{"formula": "ordered Hg₀.₂₅Cd₀.₂₅Zn₀.₅Te", "sg": "P4̄m2", "xc": "r2SCAN meta-GGA", "atomic volume [Å^3/atom]": 31.8}
{"formula": "HfV₂Al₄", "sg": "I4/mmm", "xc": "r²SCAN-L", "atomic volume [Å^3/atom]": 15.4}
{"formula": "TiAgInSn", "sg": "Pmmm", "xc": "r²SCAN+SOC", "atomic volume [Å^3/atom]": 19.5}
{"formula": "InGaTe₂S", "sg": "Cm", "xc": "PBEsol+D3(BJ)", "calculated E_g [eV]": 0.23}